## polar o-ZrO2 with 6.25% of the cations replaced by Ba and 3.12% of the O sites left vacant as compensation, (001) film at +2% biaxial strain, one quasi-random Zr30Ba2O62 cell, uniform polarization reversal with oxygen crossing the cation planes, through Pbcm
r2SCAN+rVV10 results
remark: not checked against measurements
ferroelectric switching barrier: 122.0 meV per formula unit
reaction energy of polarization switching, E_final − E_initial, without dopant rearrangement: 0.1 meV per formula unit
half of the polarisation reversal 2P_s along the c-axis: 64.6 μC cm⁻²

## m-zirconium(IV) oxide, C_{i} defect, net spin 0 μB at charge 0 and 1 μB at charge -1, in a metastable form at charge 0
HSE results
remark: one charge is never the lowest (negative U); the host also self-traps holes; such energies were too low in their lab check
vertical transition energy for radiative hole capture, initial charge state -1: 2.20 eV
vertical photoionization energy for hole emission from charge state 0: 5.14 eV

## Be-doped InSb (F-43m, 4.5×10²⁰ cm⁻³, 3.12% of In sites substituted), periodic array of neutral dopants, at the undoped r2SCAN+rVV10 lattice, no spin-orbit coupling
TASK on r2SCAN geometries results
remark: the same calculation in HSE06 missed its lab check
calculated change in E_g with doping (host-like valence edge to host-like conduction edge): 0.033 eV

## β-Si3N4(0001) with 6.0 NH2/nm² and 6.0 NH/nm², band of the antisymmetric N-H stretch of NH2 bonded to Hf (one mode per cell) at the reacting site before the step N-HfCl2(NH2)* + NH3 → N-HfCl(NH2)2* + HCl (earlier: HfCl4 binds at N-H and loses Cl as HCl, then NH3 replaces the grafted group's Cl with NH2, releasing HCl), 1.5 nm² cell
rev-vdW-DF2 results
remark: not checked against measurements
IR intensity per cell from the dynamic dipole normal to the surface: 0.1 km/mol

## dinickel silicide in #62, Rh hopping between interstitial positions, axes b < a < c
PBEsol on r2SCAN geometries results
remark: not checked against measurements
diffusion barrier along [010]: 1.65 eV
migration energy for three-dimensional diffusion: 1.71 eV
solution energy at the highest saddle point, relative to bulk Rh: 4.49 eV

## the aqueous cleavage of the Si-O bond of SiF3-OSi(OSiH3)3 (a cluster model of SiO2) by water (helped by H3PO4), 3 further explicit waters, etchant at 1 mol/L, associative path
PBE0-D3(BJ)/SMD//B3LYP-D4 results
remark: this method missed its lab check
free energy of the pre-reaction complex with respect to the isolated reactants at 25 °C: 20.1 kJ/mol
Gibbs free energy of the first intermediate (adduct) relative to the separated reactants at 25 °C: 6.7 kJ/mol
ΔG of TS2 vs. separated reactants (H transfer, 25 °C): 11.6 kJ/mol
G(INT2, adduct) − G(separated reactants) at 25 °C: 1.9 kJ/mol
ΔG_TS4 relative to the sum of the isolated reactants (Si-O scission, T = 25 °C): 34.2 kJ/mol
Gibbs free energy of the product complex relative to the separated reactants at 25 °C: 29.7 kJ/mol

## reaction Sc(Me-amd)Cp2* → Sc(CH3NC(CH3)NCH2)Cp2* + H* on Al/Sc-terminated Al3Sc(111) precovered with 3.4 C2H5 per nm², 2.03 nm² cell, Me-amd: N,N'-dimethylacetamidinate
rev-vdW-DF2 results
remark: this method missed its lab check on clean surfaces' barriers
E_TS − E_IS, with the adsorbed reactant as initial state: 1.32 eV
TS energy vs. gas-phase reactant: 0.50 eV

## hafnium(IV) silicate in #141, Ti_{Hf}-Al_{Si} pair, in its lowest form at each charge
HSE results
remark: the supercell may bias an open shell's anisotropy; not checked against measurements
biaxial strain coefficient of the formation energy, (001) plane, tensile strain positive, charge state q = 0: 106 meV/%
strain sensitivity of the defect formation energy under [100] uniaxial tensile stress, signed minimum over orientations (q = 0): 18 meV/%
strain derivative of the defect formation energy for uniaxial stress along [100] (tensile strain positive), charge state 0, maximum over defect orientations: 83 meV/%

## HfZrO4 in Pc, Al on Zr's site next to Ta on Hf's site, polar orthorhombic phase, Hf and Zr in alternate (001) planes, charge -1, spin 1/2, about C1 symmetry, nucleus: Zr with 7 O at 2.05 to 2.31 Å, 3.43 Å from the atom with the most spin
HSE results
Voronoi atomic spin population ρ: 0.006 electrons
s-orbital spin population in the atom's PAW sphere: 0.001 electrons
atomic d spin population ρ_d (PAW sphere): 0.004 electrons

## layered hexagonal (held flat) GaN with Mg on 16.7% of the cation sites and Zr on 16.7% of the cation sites, clamped to the wurtzite phase's (0001) plane at -2% biaxial strain, one quasi-random Ga32Mg8Zr8N48 cell
r²SCAN results
remark: not checked against measurements
lattice constant a: 3.227 angstrom
c: 5.192 angstrom

## AlSb in F-43m, vanadium (V, which isn't a vacancy) on Al's site, with the pure elements as reservoirs
HSE results
remark: a hybrid suits this metal reservoir poorly; not checked against measurements
ΔH_f (E_F = E_VBM + E_g/2): 0.78 eV
thermodynamically stable charge state at E_F = E_VBM + E_g/2: 0.00 e
ΔE_f(q = 0) with the Fermi energy at the VBM: 0.78 eV
ΔE_f(q = -1) with the Fermi energy at the VBM: 1.73 eV

## Mo at the coincidence interface of Rh(111) with N-terminated WC-type TaN(0001), substituting for Rh 0.8 Å from the interface plane, one solute atom per 1.00 nm², matched at 16:13 surface cells, rotated by 13.9°, TaN strained by 1.5% and 1.5%
r²SCAN results
remark: not checked against measurements; an idealized interface, with no sites tried inside the TaN
energy change on moving the solute from a substitutional site in bulk Rh to the segregation site: -0.25 eV

## NbN in Fm-3m, in biaxial tension in (110), equal strains in the plane, free along its normal
r²SCAN results
remark: in r2SCAN the structure is unstable, or nearly so, even before it's strained
ε_zz at ε_xx = ε_yy = 32%: -15.5 %

## thermal ALD of Cu on Cu(111) from Cu(acac)2, then O3, then H2, doses: 10 Pa for 2 s then 100 Pa for 10 s then 100 Pa for 10 s, with 5 s purges, acac: acetylacetonate
a mean-field microkinetic model on optB88-vdW//rev-vdW-DF2 (worse than guessing on published processes) results
remark: this model missed its lab check; the precursor already loosens a ligand as it lands; the model has no sink for the precursor's carbon, so any that stays limits growth; no sign that the precursor is stable; saturation is unsure, as dense layers rebuild the surface
upper bound of the ALD temperature window, 50–400 °C scan: 350 °C

## antipolar Pbca-HfO2 with 6.25% of the host cations replaced by erbium and 1.56% of the oxygen sites left vacant to compensate, clamped to the polar phase's (001) plane at -2% biaxial strain, in its own lowest orientation, one quasi-random Hf30Er2O63 cell
r2SCAN+rVV10 results
volume per cation: 33.24 Å3
half the trace of the in-plane stress tensor (tensile positive): -0.3 GPa

## alpha-quartz silicon(IV) oxide in #154, V_{Si}-As_{Si} pair, in its lowest form at each charge
DD-r2SCAN results
remark: the supercell may bias an open shell's anisotropy; depends on the cell's size; not checked against measurements
minimum principal component of the elastic dipole tensor for q = 0 (positive = expansive): -24.1 eV
middle principal value of the elastic dipole tensor P_ij at q = 0 (positive = expands the crystal): 4.3 eV
maximum eigenvalue of the elastic dipole tensor P_ij for q = 0 (positive = expansive): 12.4 eV